Formula; Space group; Case; Functional; Remark; Result
HfTaSn2S8; -; sheet, +1.5% biaxial strain in its plane; DFT (PBEsol); -; work function 5.78 eV
Fe3NiB4; Pm; +1.6% biaxial strain in the (010) plane; DFT (PBE); -; volume 8.1 Å³ per atom
InGaN2; Cm; -0.5% uniaxial strain along [010]; DFT (PBEsol); doubtful: the gap is so narrow that the bands may be inverted; mean electron effective mass 0.06 electron masses
hexagonal Na2MgCd; P63/mmc; -; RPBE; -; formation energy 0.00 eV per atom
KScTi2O6; Fm-3m; -; DFT (PBE); -; "shear modulus (Hill average) 97.34 GPa; Young's modulus (Hill average) 247.1 GPa; elastic constant C11 333.8 GPa; elastic constant C12 100.6 GPa; elastic constant C44 86.26 GPa"
tetragonal YSi2TaO8; I-4m2; applied [001]–[110] shear of +1.5%; DFT (PBEsol); -; "mean distance to the nearest neighbour 1.720 Å; shortest distance from Si to its first shell of neighbours 1.627 Å; longest distance from Si to its first shell of neighbours 1.646 Å"
trigonal Nb2SSe2Te; P3m1; -; r2SCAN meta-GGA; doubtful: it includes the strain energy of another functional's geometry; formation energy -0.88 eV per atom
cubic MgZnGa4O8; F-43m; -; DFT (PBEsol); -; volume 10.4 Å³ per atom
Ge2SiN4; Cc; -3% uniaxial strain along [010], other dimensions held; r2SCAN meta-GGA; -; "lowest optical phonon at the zone centre (negative if imaginary) 170.2 cm⁻¹; mean electronic relative permittivity 4.880; long-wavelength refractive index (mean over directions) 2.209"
orthorhombic InAuO; Cmme; -; r2SCAN meta-GGA; -; formation energy -0.35 eV per atom
MgS; P63mc; +2% biaxial strain in the (0001) plane, other dimensions held; DFT (PBEsol); -; "hole mass (harmonic mean over directions) 0.652 m_e; energy relative to the unstrained cell 7.269 meV/atom; mean in-plane stress, positive in tension 2.483 GPa"
rhombohedral PbCdSSe; R3m; biaxial ε∥ = +3%, (0001) plane; vdW-DF-C09; -; theoretical smallest direct gap 1.016 eV